Calculated properties

fluorinated β-Ga2O3(010) with 11.6 F/nm², reaction Ga(Me2amd)3* → Ga vacancy + Ga(Me2amd)3(g) (Me2amd = N,N'-dimethylacetamidinate) at a top Ga atom (originally bonded to 3 F and 2 O), cell area 1.37 nm² / ωB97M-V//r²SCAN+rVV10 (remark: not checked against measurements; a state is an ion pair, not a neutral adsorbed molecule; a state may be metastable; the surface is metastable, as it has a lower form) / E_des(etch product): 5.71 eV
(11-20) face of alpha-AlF3, reaction Al(acac)* + 2 F* → Al vacancy + AlF2(acac)(g) at a top Al atom (originally bonded to 5 F), cell area 1.39 nm² / rev-vdW-DF2//r²SCAN+rVV10 (remark: not checked against measurements) / E_des(etch product): 3.79 eV
clean In2O3(111) slab with the bixbyite structure, reaction InCl3(CH3CN)* + 3 H* (on O) → In vacancy holding 3 H + InCl3(CH3CN)(g) at a top In atom (originally bonded to 5 O), cell area 1.78 nm² / rev-vdW-DF2//r²SCAN+rVV10 (remark: not checked against measurements; a state may be metastable; the last uptake includes an O atom's return to its site) / E_des(etch product): 2.39 eV
ScF3(100) slab at its fivefold-coordinated site, reaction ScBr3* → Sc vacancy + ScBr3(g) at a top Sc atom (originally bonded to 5 F), cell area 1.62 nm² / RPBE//r²SCAN+rVV10 (remark: not checked against measurements; a state may be metastable; the vacancy's form may be peculiar to r2SCAN+rVV10) / E_des(etch product): 3.02 eV
HfF4(100) surface, reaction Hf(NMe2)2* + 2 F* → Hf vacancy + HfF2(NMe2)2(g) at a top Hf atom (originally bonded to 6 F), cell area 1.52 nm² / rev-vdW-DF2//r²SCAN+rVV10 (remark: not checked against measurements; a state may be metastable) / E_des(etch product): 3.15 eV
MgCl2(10-14) surface, reaction Mg(DME)* + 2 Cl* → Mg vacancy + MgCl2(DME)(g) (DME = 1,2-dimethoxyethane) at a top Mg atom (originally bonded to 5 Cl), cell area 1.56 nm² / rev-vdW-DF2//r²SCAN+rVV10 (remark: not checked against measurements) / E_des(etch product): 2.58 eV
fluorinated α-Al2O3(0001) with 15.3 F/nm², reaction Al(CF3COO)* + 2 F* → Al vacancy + AlF2(CF3COO)(g) at a top Al atom (originally bonded to 3 O and 3 F), cell area 1.37 nm² / RPBE//r²SCAN+rVV10 (remark: not checked against measurements) / E_des(etch product): 0.93 eV
bare a-HfO2, reaction Hf(CH3COO)4* + 4 H* (on O) → Hf vacancy holding 4 H + Hf(CH3COO)4(g) at a top Hf atom (originally bonded to 5 O), cell area 1.19 nm² / HSE06-D3(BJ)//r²SCAN+rVV10 (remark: not checked against measurements; a state may be metastable; crowded by its periodic images; one patch of a glass that a learned potential made) / E_des(etch product): 3.67 eV
amorphous form of HfF4, reaction Hf(NH3)2* + 4 F* → Hf vacancy + HfF4(NH3)2(g) at a top Hf atom (originally bonded to 6 F), cell area 1.39 nm² / rev-vdW-DF2//r²SCAN+rVV10 (remark: not checked against measurements; one site of one small amorphous model) / E_des(etch product): 3.00 eV
(-111) crystal plane of beta-phase ZrF4, as a surface, reaction ZrI* + 3 F* → Zr vacancy + ZrF3I(g) at a top Zr atom (originally bonded to 6 F), cell area 1.80 nm² / ωB97M-V//r²SCAN+rVV10 (remark: not checked against measurements) / E_des(etch product): 2.63 eV
NiCl2(10-14) with one added NiCl2 unit, reaction Ni(NH3)* + 2 Cl* → NiCl2(NH3)(g) at the added Ni atom (originally bonded to 4 Cl), 1.44 nm² cell / HSE06-D3(BJ)//r²SCAN+rVV10 (remark: not checked against measurements) / E_des(etch product): 1.88 eV
clean wurtzite ZnO(10-10) surface, reaction ZnCl2(NMe3)2* + 2 H* (on O) → Zn vacancy holding 2 H + ZnCl2(NMe3)2(g) at a top Zn atom (originally bonded to 3 O), cell area 1.34 nm² / r²SCAN+rVV10 (remark: not checked against measurements; a state may be metastable) / E_des(etch product): 2.75 eV
LaF3(0001) surface, reaction La(CH3COO)2* + F* → La vacancy + LaF(CH3COO)2(g) at a top La atom (originally bonded to 9 F), cell area 1.33 nm² / RPBE//r²SCAN+rVV10 (remark: not checked against measurements) / E_des(etch product): 2.13 eV
m-ZrO2(-111) fluorinated to 18.0 F per nm², reaction ZrI4* → Zr vacancy + ZrI4(g) at a top Zr atom (originally bonded to already come out onto the surface, 6.4 Å from its site, and has 6 F), reconstructed surface, 1.33 nm² cell / RPBE//r²SCAN+rVV10 (remark: not checked against measurements; a state may be metastable; includes a rearrangement of the surface; the surface has many rebuilt forms, and lower ones may exist; the surface is metastable, as it has a lower form) / E_des(etch product): -0.05 eV
GaF3(01-12) slab at its fivefold-coordinated site, reaction Ga(HCOO)* + 2 F* → Ga vacancy + GaF2(HCOO)(g) at a top Ga atom (originally bonded to 5 F), cell area 2.01 nm² / HSE06-D3(BJ)//r²SCAN+rVV10 (remark: not checked against measurements) / E_des(etch product): 4.85 eV
InF3(01-12) surface, reaction InI* + 2 F* → In vacancy + InF2I(g) at a top In atom (originally bonded to 6 F), cell area 1.17 nm² / ωB97M-V//r²SCAN+rVV10 (remark: not checked against measurements) / E_des(etch product): 4.42 eV
ZnF2(110), reaction ZnH* + F* → Zn vacancy + ZnHF(g) at a top Zn atom (originally bonded to 5 F), 1.65 nm² cell / rev-vdW-DF2//r²SCAN+rVV10 (remark: not checked against measurements; a state may be metastable) / E_des(etch product): 2.15 eV
adatom-bearing Cu(111), reaction Cu(hfac)(PMe3)* → Cu(hfac)(PMe3)(g) at the added Cu atom (originally bonded to 3 Cu), cell area 1.37 nm² / RPBE//r²SCAN+rVV10 (remark: not checked against measurements; a state may be metastable) / E_des(etch product): -0.40 eV
fluorinated anatase TiO2(101), with 10.3 F per nm², reaction Ti(CH3)2* + 2 F* → Ti vacancy + TiF2(CH3)2(g) at a top Ti atom (originally bonded to 4 O and 2 F), cell area 1.16 nm² / RPBE//r²SCAN+rVV10 (remark: not checked against measurements; a state may be metastable) / E_des(etch product): 0.59 eV
LiF(100) surface, reaction Li(NH3)* + F* → Li vacancy + LiF(NH3)(g) at a top Li atom (originally bonded to 5 F), cell area 1.18 nm² / RPBE//r²SCAN+rVV10 (remark: not checked against measurements) / E_des(etch product): 2.50 eV
CuCl2(001) surface, reaction Cu(C2H5)2* → Cu vacancy + Cu(C2H5)2(g) at a top Cu atom (originally bonded to 4 Cl), cell area 1.67 nm² / rev-vdW-DF2//r²SCAN+rVV10 (remark: not checked against measurements; a lower magnetic state may exist; a state may be metastable; an electron also moves, which the equation doesn't show; its electronic state is in doubt) / E_des(etch product): 3.33 eV